At the hybrid DFT (HSE06) level, oxygen interstitial close to the amorphous HfO₂/amorphous In₂O₃ interface (2.9 Å into the amorphous In2O3 from interface 2, bonded to 1 Hf + 2 In at charge +1, bonded to 4 In at charge -2) (remark: one site in one model; the defect moves or rebonds away from this site; a charge may be bound only by the small cell; its depth differs with its charge; this method missed its lab check) shows an effective Hubbard correlation energy U of the defect at charge 0 of 1.68 eV.

At the r2SCAN+rVV10 level, the reaction GaCl3(g) + NH2* → NH(GaCl2)* + HCl(g) (exchange with a surface group; the two bonds swap partners) at a surface Al atom on otherwise adsorbate-free AlN(101̄0) surface (a neighbouring N bears H, 1.23 nm² cell) (remark: the reference surface relaxed to a lower form; the surface rearranged as it relaxed) shows a change in zero-point energy on adsorption, before reaction of 0.04 eV and a change in zero-point energy from the separated reactants to the separated products of -0.14 eV.

According to rev-vdW-DF2, MoO₂Br₂(ads) → MoO₂Br(ads) + Br(ads) on Mo(321) at a CO precoverage of 7.2 nm⁻² (1.11 nm² cell) (remark: this method missed its lab check on clean surfaces' barriers; the saddle has no imaginary mode on a rigid slab; the layer rearranges into a higher form than its reference, and a lower one may exist; the clean surface's value is doubtful) has a transition-state energy relative to that on the clean surface, both referenced to the gas phase of 2.33 eV.

According to DD-r2SCAN, a Fe dopant on a Ga site next to a Zn dopant on a Ga site in monoclinic gallium sesquioxide (in its lowest form at each charge) (remark: the spin is unsure; the supercell may bias an open shell's anisotropy; not checked against measurements) has a min eig(Pij), elastic dipole tensor, q = +1, EF − E_VBM = 0 (positive for expansion) of -2.1 eV, an intermediate principal double-force moment of the defect (elastic dipole, positive = expansive), charge +1, Fermi level at the top of the valence band of -1.4 eV and a largest principal value of the elastic dipole tensor in charge state +1 with the Fermi level at the VBM (positive for lattice expansion) of 2.2 eV.

At the rev-vdW-DF2 level, the oxygen atom adsorbed on the Co/Si termination of CoSi₂(110) (1.2 O atoms/nm², most stable site) (remark: this method missed its lab check on pure metals) shows a reaction energy for H₂O(g) → O(ads) + H₂(g) (negative if exothermic) of -1.24 eV.

According to r2SCAN+rVV10, the reaction Hf(NMe2)* + 3 F* → Hf vacancy + HfF3(NMe2)(g) at a top Hf atom (originally bonded to 6 F; already out on the surface, 6.3 Å from its lattice site) on fluorinated monoclinic HfO₂(1̄11) surface at a F coverage of 18.3 nm⁻² (in a rebuilt form of the surface, 1.31 nm² cell) (remark: not checked against measurements; includes a rearrangement of the surface; the surface has many rebuilt forms, and lower ones may exist; the surface is metastable, as it has a lower form) has a ΔE_des of the etch product of 2.95 eV.

According to DFT (PBEsol), the band of the antisymmetric Si-N stretch of N bonded to two C and Si (mixed with the symmetric N-C stretch of CH3 bonded to N; one mode per cell) at the reacting site after the step O-SiMe3* + SiH(NMe2)3 → O-SiH(NMe2)2* + SiMe3(NMe2) (earlier: SiMe3(NMe2) binds at O-H and loses NMe2 as HNMe2) on low-cristobalite SiO₂(101) (single-silanol coverage: 4.9 nm⁻²) (1.6 nm² cell) (remark: such values missed their lab check in r2SCAN+rVV10; the product may have lower forms; less sure, as it couples to atoms that were held) has a harmonic normal-mode frequency of 689 cm^-1.

According to LAK with a full core hole on r2SCAN geometries, an O atom (of a hydroxyl; neighbours Ga at 1.91 Å (which has 4 O), Ga at 1.95 Å (5 O); H at 1.016 Å; 1.02 Å from the defect) at interstitial H (charge +1; as a hydroxyl; nearest metals Ga at 2.3 Å, Ga at 2.5 Å, In at 2.7 Å, In at 3.1 Å and In at 3.3 Å) in amorphous In-Ga oxide (In:Ga = 2:1) (remark: such values missed their lab check; a learned potential made the glass; includes a lasting rearrangement of the glass) has a shift in the O K-edge absorption threshold with respect to the same atom without the defect of 1.45 eV and an O K-edge NEXAFS centroid shift referenced to the same atom without the defect of 1.47 eV.

According to PBEsol on HSE06 geometries, a Si dopant on a La site in hexagonal lanthanum sesquioxide (space group P3̄m1) (charge 0, spin 1/2, about Cs symmetry, nucleus: La with 7 O at 2.39 to 2.85 Å, with the most spin, mean of 2 alike) (remark: hardly checked against measurements for such a metal; this charge is never the stable one; probably depends on the cell's size; the orbital term is left out, and may be large; the isotropic part lacks core polarization) has an isotropic part of the ¹³⁹La hyperfine tensor of 34.5 MHz and an axial component T of the ¹³⁹La A-tensor (A∥ = a_iso + 2T) of 10.2 MHz.

At the ωB97M-V//PBE0-D3(BJ) level, the gas-phase reaction Pt(CO)3(CNMe) → Pt(CO)2(CNMe) + CO (CNMe: methyl isocyanide) (remark: not checked against measurements) shows a reaction free energy at 298 K and 1 bar of -1 kJ mol⁻¹.

According to binary-encounter-Bethe (BEB) theory on G0W0 levels//ωB97X-D3(BJ), gaseous Al(NEt2)3 (name: tris(diethylamido)aluminium) (remark: not checked against measurements) has a kiz (Maxwellian, Te = 2 eV) of 1.6e-15 m³/s, a kiz (Maxwellian, Te = 3 eV) of 1.1e-14 m³/s, a kiz (Maxwellian, Te = 5 eV) of 6.6e-14 m³/s and a kiz (Maxwellian, Te = 10 eV) of 3.3e-13 m³/s.

At the r2SCAN+rVV10 level, Cl-covered InP(110) at a coverage of 2.7 Cl atoms/nm², starting from the clean surface (1.47 nm² cell) (remark: a rebuilt layer, which a real surface needn't reach; from a provisional projection) shows an average ICOHP of uncleaved indium–phosphorus back bonds before the surface is modified (raised surface In with 2 added Cl attached) of -5.07 eV and an average ICOHP(In–P) after modification over the back bonds that remain intact for a lifted surface In bound to 2 added Cl of -4.26 eV.

According to ωB97M-V/C-PCM//B3LYP-D4, acetic acid-induced Sn–O scission in Sn(OH)₃-OSn(OH)₃ (a cluster mimicking SnO₂) in aqueous medium (3 further explicit waters, etchant at 1 mol/L, a path on which the metal first binds the new group) (remark: this method missed its lab check; the metal has fewer neighbors than in many solids, so may react far more easily than its film; the metal may hold too few waters; ωB97M-V's barriers on metals are below measured ones; forms with a further bridge, which can be much lower, were left out) has a maximum Gibbs energy rise from the reactants or any on- or off-path minimum to a later transition state at 25 °C of 56.1 kJ mol⁻¹ and a log10 of the Eyring rate constant per bond (s⁻¹) at 25 °C and 1 M etchant of 3.0.

According to RPBE at r2SCAN's lattice, a N interstitial in 3C-carborundum (3C polytype, charge 0, C2v symmetry, local vibrational mode: the 3rd highest of 4) has a mode frequency (harmonic) of 1016 cm^-1.

At the r2SCAN+rVV10 level, a near-interface Si dangling bond with three O back-bonds at SiO₂/Si(001) (3.1 Å into the amorphous SiO2 from interface 1, total charge 0, reaction: Si-F + H2O → Si-OH + HF) (remark: one path at one site in one model; not checked against measurements) shows an EIS − [E(neutral passivated site) + E(H₂O, gas)] of -0.55 eV, a relative energy of the transition structure (zero: neutral passivated defect alone + gaseous H₂O) of 0.90 eV and an E_final − [E(isolated neutral passivated site) + E(H₂O, gas)] of -0.13 eV.

At the r2SCAN with half a core hole level, an O atom (neighbours Ga at 1.87 Å (which has 5 O), Ga at 1.92 Å (5 O), Ga at 2.06 Å (5 O), Ga at 2.14 Å (5 O)) in amorphous mixed oxide of indium, gallium and zinc in the atomic proportions 2:3:1 (defect-free, quenched sample 3, 1 eV broadening, energy scale calibrated to ZnO's measured peak) (remark: not checked against measurements; a learned potential made the glass) shows a peak absorption cross section at the oxygen K edge (1st peak out of 3) of 1.09 Mb, a peak absorption cross section at the oxygen K edge (2nd peak out of 3) of 1.23 Mb and an O K-edge NEXAFS cross section at the 3rd of 3 maxima of 1.20 Mb.